Simulation summary

r²SCAN+rVV10//rev-vdW-DF2 run on decomposition of adsorbed PtO(CH2CHCH2) to adsorbed PtO and adsorbed CH2CHCH2 on the Pt(111) surface (remark: the same calculation in rev-vdW-DF2 missed its lab check; DFT didn't follow the whole path) finished: transition-state energy relative to the adsorbed reactant = 0.53 eV
HSE06 on r²SCAN geometries run on amorphous In-Zn oxide (In:Zn = 1:2), O atom (neighbours Zn at 1.97 Å (which has 4 O), Zn at 2.08 Å (5 O), In at 2.17 Å (6 O), Zn at 2.37 Å (4 O); 2.57 Å from the defect) at interstitial H (charge -1; as H on metal; nearest metals Zn at 1.6 Å, In at 1.8 Å, Zn at 2.3 Å, Zn at 3.3 Å and In at 3.4 Å) (remark: such values missed their lab check; a learned potential made the glass; usually not the lowest form at this charge) finished: C_Q (e²qQ/h) of ¹⁷O = -3.12 MHz, electric field gradient asymmetry parameter = 0.83
LAK on r²SCAN geometries run on Pmc2₁ MgZnO2 with an Sb-for-Mg substitution level of 3.12% (6.6×10²⁰ cm⁻³), chemically ordered alloy, periodic neutral impurities, r2SCAN lattice of the undoped host, spin-orbit coupling neglected (remark: not checked against measurements; one dopant per cell can't show mixed charge states) finished: no. of mobile electrons per dopant atom = 1
r²SCAN on r²SCAN+rVV10 geometries run on adsorbate-free Cu (111) facet, surface Cu atom (bonded to 9 Cu, and to Sb of the adsorbate; level with the adsorbate-free surface's top heavy atom; one of 2 alike) beside intact adsorbed Sb(NMe2)3, adsorption density 1.14 nm⁻² finished: ground-state q_Bader(Cu) = -0.04 e, Bader charge of Cu with the core hole (hole charge included) = 0.46 e, full span of initial-state Cu 2p3/2 XPS shifts within the set of like atoms (highest − lowest) = 0.29 eV
binary-encounter-Bethe (BEB) theory on Hartree-Fock orbitals with an ωB97M-V threshold run on gaseous NiClBr, name: bromochloronickel (remark: not checked against measurements) finished: electron collisional ionisation rate coefficient in a Maxwellian plasma with kT_e = 2 eV = 1.8e-16 m³/s, electron collisional ionisation rate coefficient in a Maxwellian plasma with kT_e = 3 eV = 1.8e-15 m³/s
LAK run on C_N in the TiN(001)/a-HfO2/TiN(001) stack with 5.2 excess O per nm², in the interfacial atomic layer of the electrode at interface 1, 1 Hf and 5 Ti nearest neighbours, areal density 8.6×10¹³ cm⁻² (remark: one site in one model; not checked against measurements) finished: E^f(EF = EF,electrode) with atomic chemical potentials μ from graphite and molecular N2 = 2.18 eV
DD-PBE0 on HSE06 geometries run on 4H-SiC, B–Al complex (B(C)–Al(Si)), 4H polytype, charge +1, spin 1/2, on the hexagonal site of Si and the quasi-cubic site of C, about Cs symmetry, nucleus: C with 3 Si at 1.86 to 1.89 Å and 1 Al at 1.93 Å, 3.38 Å from the atom with the most spin, mean of 2 alike (remark: this charge is never the stable one; probably depends on the cell's size) finished: ¹³C Fermi contact term a = 2.00 MHz, anisotropic ¹³C HFC A_aniso (A∥ = A_iso + 2A_aniso) = 3.28 MHz, integrated spin magnetization in the atom's Voronoi volume = 0.029 electrons
r²SCAN+rVV10 on r²SCAN geometries run on an extra Ir atom in amorphous Hf2Si2O5N2, charge 0, mean over cells' lowest sites (remark: not checked against measurements; a learned potential made the glass) finished: incorporation energy with respect to bulk Ir = 2.70 eV, formation energy with μ_Ir set to the energy of an isolated Ir atom = -4.88 eV
ωB97M-V//r²SCAN+rVV10 run on H-passivated AlN(0001), except at the reaction site, reaction NH3(g) + C2H5* → NH2* + C2H6(g) (exchange with a surface group; the molecule's H atom bonds to the surface group's C atom, and the rest of the molecule stays on the surface) at a surface Al atom, three out of four top-layer atoms carry H, as does an Al next to the site, 1.00 nm² simulation cell (remark: not checked against measurements; a higher saddle may lie on the way; the barrier may be largely the molecule's release from another site) finished: forward reaction barrier from the adsorbed state = 1.63 eV, ETS − E(separated reactants) = -0.92 eV, reverse activation barrier measured from the adsorbed final state = 1.11 eV
r2SCAN run on cubic RuAl (Pm-3m), vacancy-mediated migration of Rh, replacing ruthenium, with a ruthenium-site vacancy as its partner finished: q_Bader(Rh) at the transition state = -1.99 e, μ(Rh) at the transition state = 0 μB, saddle-point relaxation volume = 1.7 Å3, shortest Rh–Al separation in the transition-state geometry = 2.57 Å, shortest Rh–Ru separation in the transition-state geometry = 2.90 Å
r²SCAN on HSE06 geometries run on HfZrO4 (Pc), Rh dopant on a Hf site, polar orthorhombic phase, Hf and Zr in alternate (001) planes, charge 0, spin 1/2, about C1 symmetry, nucleus: Rh with 6 O at 1.94 to 2.09 Å, part of the defect and with the most spin (remark: transition-metal guests' couplings missed their lab check; the orbital term is left out, and may be large) finished: ¹⁰³Rh isotropic hyperfine coupling constant A_iso = 43.5 MHz, anisotropic ¹⁰³Rh hyperfine constant b (A∥ = a + 2b) = 20.2 MHz
optB86b-vdW on r²SCAN geometries run on cubic TiN (Fm-3m), vacancy-mediated migration of Be, replacing nitrogen, with a nitrogen-site vacancy as its partner (remark: the same calculation in r2SCAN missed its lab check) finished: diffusion activation energy at constant vacancy concentration = 2.20 eV
r²SCAN with semicore states run on amorphous oxide with a metal composition of In:Ga:Zn = 3:2:1, O atom (bonded to 2 In and 2 Ga at 1.87 to 2.59 Å), no defects, quench #6 (remark: such values missed their lab check; a learned potential made the glass) finished: C_Q (e²qQ/h) of ¹⁷O = 3.42 MHz
LDA on PBEsol geometries run on CuAl2 (I4/mcm), randomly placed Rh atoms on Cu sites, 2.9 per 100 lattice sites, or 9% of the Cu sites finished: DOS at EF = 0.35 states/(eV atom)
DD-PBE0 on HSE06 geometries run on m-HfO2, Te dopant on an O site, charge +1, spin 1/2, on the O site with 3 Hf at a mean 2.08 Å, about C1 symmetry, nucleus: Te with 2 O at 2.43 to 2.63 Å and 4 Hf at 2.58 to 2.93 Å, part of the defect and with the most spin (remark: this charge is never the stable one; the isotropic part lacks core polarization) finished: isotropic ¹²⁵Te hyperfine coupling a = -62.4 MHz, anisotropic ¹²⁵Te hyperfine constant b (A∥ = a + 2b) = -736 MHz
rev-vdW-DF2 on r²SCAN+rVV10 geometries run on glassy GeSe2, one HF molecule, bottleneck geometry for a single cell: centre to nearest atom of the empty glass 2.47 Å, shortest guest–glass separation H···Se 2.36 Å (remark: not checked against measurements; a learned potential made the glass; what the saddle joins is unconfirmed; the top is approximate, as no saddle converged) finished: activation energy of permeability (peak of the lowest-barrier path across the glass, gas-phase reference) = 0.05 eV, ETS − E_min for diffusion (TS: highest point of the easiest path through the glass, min: lowest-energy site) = 0.53 eV
r²SCAN+rVV10 with HSE06 band edges run on tetragonal Al2SbAs (P-4m2), Cl in an interstitial position, atomically ordered alloy (remark: a lower state may be missing) finished: E_ZPL (electron capture, initial charge 0) = 1.06 eV, reorganisation energy λ for electron capture by a centre of charge 0 = 1.46 eV
HSE06 run on cubic MgO (Fm-3m), Sc–Li complex (Sc(Mg)–Li(Mg)), charge +1, spin 1/2, about Cs symmetry, nucleus: O with 6 Mg at 2.08 to 2.14 Å, 2.93 Å from the atom with the most spin, mean of 2 alike (remark: HSE06, which gave the structure, may spread the hole too far) finished: a_iso(¹⁷O) = -2.46 MHz, ¹⁷O dipolar hyperfine coupling T (A∥ = a_iso + 2T) = -7.42 MHz, quadrupolar coupling constant χ of oxygen-17 = -0.99 MHz, asymmetry parameter η = 0.33, integrated spin magnetization in the atom's Voronoi volume = 0.042 electrons, PAW-sphere s spin population of the atom = 0.001 electrons
r2SCAN run on amorphous Ga-Zn mixed oxide with a molar Ga-to-Zn ratio of 5:1, O atom (bonded to 3 Ga; 2.64 Å from the defect) at an O vacancy holding one H (charge -1; as H on metal; the missing O was bonded to 3 Ga; nearest metals Ga at 1.6 Å, Ga at 1.7 Å, Ga at 2.2 Å, Ga at 3.2 Å and Ga at 3.3 Å) (remark: such values missed their lab check; a learned potential made the glass; metals trap two of the electrons) finished: C_Q (e²qQ/h) of ¹⁷O = 5.46 MHz, electric field gradient asymmetry parameter = 0.42
r²SCAN ΔSCF on r²SCAN+rVV10 geometries run on bare θ-TaN(0001), ending in Ta, surface Ta atom (bonded to 3 N, and to 2 Cl of the adsorbate; level with the adsorbate-free surface's top heavy atom) beside reacted MoO2Cl2 (split into ClMo (on Ta), 2 × O (on Ta) and Cl (on Ta)), adsorption density 1.12 nm⁻² (remark: its lab check passed, but had no case like this; the surface is metastable, as it has a lower form; other products may be lower) finished: Ta 4f7/2 core-level shift with respect to the substrate line = -0.43 eV, initial-state component of the Ta 4f7/2 binding energy shift with respect to the substrate line = -0.05 eV, final-state relaxation term in BE(Ta 4f7/2) − BE(substrate Ta 4f7/2) = -0.38 eV
LAK on r²SCAN geometries run on amorphous In-Ga mixed oxide with a molar In-to-Ga ratio of 1:5, Ga atom (with a share of the trapped electrons; neighbours O at 1.85, 1.92 and 1.94 Å; nearest metal Ga at 2.47 Å; 3.11 Å from the defect) at interstitial H (charge -1; as a hydroxyl; nearest metals Ga at 2.6 Å, In at 2.7 Å, Ga at 2.8 Å, Ga at 3.1 Å and Ga at 3.2 Å) (remark: such values missed their lab check; a learned potential made the glass; metals trap two of the electrons, and in HSE06 such forms are almost never as stable as charge +1; includes a lasting rearrangement of the glass) finished: ⁷¹Ga C_Q = -28.4 MHz, electric field gradient asymmetry parameter = 0.36
HISS run on As vacancy with added N near the interface of Al2O3 on GaAs(001) terminated by arsenic, depth 0.7 Å in the GaAs, upper As-terminated (001) face against Al2O3, interface 1 (remark: one site in one model; the defect moves or rebonds away from this site; includes a wider rearrangement of the stack; not checked against measurements) finished: binding energy with respect to atomic N (positive = exothermic binding), q = +1 → +1 = 6.48 eV, binding energy with respect to atomic N (positive = exothermic binding), q = 0 → 0 = 6.60 eV, energy gain upon attaching an isolated nitrogen atom with the electron chemical potential at the VBM of GaAs = 6.48 eV
HISS run on complex of Cl with a Si dangling bond (three Si neighbors) in the vicinity of the Si(001)/HfSiO4 interface, depth 0.6 Å in the Si, lower (001) face against HfSiO4, interface 2 (remark: one site in one model; shallow levels aren't counted; a lower structure may be missing) finished: most stable charge state over the full Si bandgap = 0.00 e
PBEsol + defect scattering theory run on orthorhombic ZrAl (Cmcm), Cl at a vacancy of Al near Al on Zr's site (remark: not checked against measurements; may depend on the cell's size) finished: direction-averaged residual resistivity per atomic percent in the dilute limit = 57.8 μΩ cm per at.%
HSE06 run on sapphire (Al2O3), Zn–Y complex (Zn(Al)–Y(Al)), charge 0, spin 1/2, about C1 symmetry, nucleus: Al with 6 O at 1.82 to 1.98 Å, 1.98 Å from the atom with the most spin finished: e²qQ/h of ²⁷Al = -4.10 MHz, asymmetry parameter η = 0.74, integrated spin magnetization in the atom's Voronoi volume = -0.007 electrons, PAW-sphere s spin population of the atom = -0.002 electrons, atomic p spin population ρp (PAW sphere) = -0.003 electrons, d contribution to the site's PAW-sphere spin magnetisation = -0.002 electrons
binary-encounter-Bethe (BEB) theory on G0W0 levels//ωB97X-D3(BJ) run on gaseous SbH3, name: antimony trihydride (remark: not checked against measurements) finished: electron-impact total ionization cross section (TICS) at 70 eV = 6.17 Å², electron-impact total ionization cross section (TICS) at 100 eV = 5.58 Å², electron-impact total ionization cross section (TICS) at 200 eV = 3.98 Å², electron-impact total ionization cross section (TICS) at 500 eV = 2.15 Å², electron-impact total ionization cross section (TICS) at 1000 eV = 1.26 Å²
RPBE//rev-vdW-DF2 run on the reaction Al(CH3CH(CH2)CH3)Cl2* → AlCl2* + CH3CH(CH2)CH3* on Al-terminated NiAl(100) (remark: this method puts whole depositions too far uphill) finished: ΔrE for separately adsorbed species = 0.04 eV
r2SCAN run on amorphous In-Zn mixed oxide with a molar In-to-Zn ratio of 2:1, In atom (bonded to 5 O; 3.93 Å from the defect) at interstitial H (charge -1; as a hydroxyl; nearest metals Zn at 2.5 Å, Zn at 2.6 Å, Zn at 2.6 Å, In at 2.7 Å and In at 2.8 Å) (remark: such values missed their lab check, which had only other elements; a learned potential made the glass; it may ionize in a larger cell; metals trap two of the electrons, and in HSE06 such forms are almost never as stable as charge +1) finished: ¹¹⁵In C_Q = -198 MHz, electric field gradient asymmetry parameter = 0.12
HSE06 on r²SCAN geometries run on amorphous In-Zn oxide (In:Zn = 1:5), O atom (bonded to 4 Zn; 3.15 Å from the defect) at an O vacancy (charge +2; the missing O was bonded to 4 Zn; nearest metals Zn at 2.1 Å, Zn at 2.4 Å, Zn at 2.5 Å, Zn at 3.1 Å and Zn at 3.2 Å) (remark: such values missed their lab check; a learned potential made the glass; includes a lasting rearrangement of the glass) finished: C_Q (e²qQ/h) of ¹⁷O = 2.56 MHz
LAK on r²SCAN geometries run on non-crystalline Ga2O3, Ga atom (neighbours O at 1.83, 1.84 and 1.91 Å; H at 1.58 Å; nearest metal Ga at 3.04 Å; 1.58 Å from the defect) at an O vacancy with one H 3.4 Å away (charge 0; as H on metal; the missing O was bonded to 3 Ga; the metals nearest to the vacant site are Ga at 2.2 Å, Ga at 2.4 Å, Ga at 2.6 Å, Ga at 3.1 Å and Ga at 3.3 Å) (remark: not checked against measurements; a learned potential made the glass; the isotropic part lacks core polarization; this form is never the stable one in HSE06) finished: Fermi contact term of the ⁶⁹Ga nucleus = 13.7 MHz, principal value of A(⁶⁹Ga) with the smallest magnitude = 8.3 MHz, ⁶⁹Ga hyperfine principal value (intermediate in magnitude) = 8.4 MHz, largest-magnitude principal value of the ⁶⁹Ga hyperfine tensor = 24.5 MHz
r²SCAN molecular dynamics run on (101) surface of α-cristobalite SiO2 bearing 4.9 single silanols per nm², with 4.9 HF per nm² added, recoil ejection of F from the surface, kick along the outward normal to the F atom, which has no covalent bonds to the surface and lies 1.97 Å below the highest atom, 1.63 nm² cell at 0 K (remark: not checked against measurements; it's an ion on the surface but leaves neutral, so this includes moving an electron; may be off, as the trajectory didn't conserve energy well; it passes close to another atom) finished: critical recoil energy for the F to be ejected as HF = 3.51 eV
RPBE ΔSCF on r²SCAN+rVV10 geometries run on adsorbate-free Ni (111) facet, surface Ni atom (bonded to 9 Ni, and to C of the adsorbate; 0.1 Å above the adsorbate-free surface's top heavy atom; one of 6 alike) beside reacted Mo(CO)6 (split into C5MoO5 (on Ni) and CO (on Ni)), adsorption density 1.20 nm⁻² (remark: its lab check passed, but had no case like this; other products may be lower; about the mean of a spin-split line) finished: Ni 2p3/2 core-level shift with respect to the substrate line = 0.08 eV